{"compound": "MgCdS₂", "space_group": "P3m1", "system": "Al dopant on a Cd site (Al_Cd), on 1 of 9 sublattice sites", "method": "DFT (PBEsol)", "length of lattice vector a [Å]": 4.077, "cell length c [Å]": 6.556, "⟨d_NN⟩ (dopant site, 4-fold coordination) [Å]": 2.289, "lattice volume change on a per-atom basis [%]": -0.287}
{"compound": "rock-salt HfN", "space_group": "Fm-3m", "method": "DFT (PBE)", "length of lattice vector a [Å]": 4.549, "density [g/cc]": 13.59, "average nearest-neighbor distance [Å]": 2.274, "minimum distance between any two atoms [Å]": 2.274, "lab value": "a = 4.524 Å (B1 (NaCl)), density = 13.8 g/cm³"}
{"compound": "TiHfSi₂", "space_group": "Pmc2₁", "method": "DFT (PBEsol)", "length of lattice vector a [Å]": 3.697, "b-axis lattice constant [Å]": 5.106, "cell length c [Å]": 6.684}
{"compound": "GeSi2N4", "space_group": "Pm", "system": "O substituting for N (site 3 of 8), 1 in 16", "method": "DFT (PBEsol)", "length of lattice vector a [Å]": 7.748, "b-axis lattice constant [Å]": 2.959, "cell length c [Å]": 7.894, "⟨d_NN⟩ (dopant site, 3-fold coordination) [Å]": 1.880, "lattice volume change on a per-atom basis [%]": 0.421}
{"compound": "SiGe", "space_group": "Cm", "system": "In dopant on a Si site (In_Si) (site 4 of 5), on 1 of 15 sublattice sites", "method": "DFT (PBEsol)", "length of lattice vector a [Å]": 6.862, "b-axis lattice constant [Å]": 3.965, "cell length c [Å]": 16.22, "⟨d_NN⟩ (dopant site, 4-fold coordination) [Å]": 2.546, "lattice volume change on a per-atom basis [%]": 1.799}
{"compound": "fcc titanium", "method": "DFT (PBE)", "length of lattice vector a [Å]": 4.105, "density [g/cc]": 4.596, "average nearest-neighbor distance [Å]": 2.903, "mean interatomic distance between titanium and its 12 nearest neighbouring atoms [Å]": 2.903, "lab value": "Ti (fcc, Fm-3m): a = 4.02 Å (film, nanostructure, nanocrystalline, initial growth stage, ion-beam sputtered); Ti (α (hcp), P63/mmc): density = 4.54 g/cm³ (293 K)"}
{"compound": "Ge₃Si₃C₂", "space_group": "P3m1", "method": "DFT (PBEsol)", "length of lattice vector a [Å]": 3.355, "cell length c [Å]": 12.45, "density [g/cc]": 4.465, "average nearest-neighbor distance [Å]": 2.096, "minimum distance between any two atoms [Å]": 2.001}
{"compound": "Ge3Si3N8", "space_group": "R3", "system": "O substituting for N (next to 3 Si), 1 in 16", "method": "DFT (PBEsol)", "length of lattice vector a [Å]": 9.439, "cell length c [Å]": 5.772, "⟨d_NN⟩ (dopant site, 3-fold coordination) [Å]": 1.879, "lattice volume change on a per-atom basis [%]": 1.584}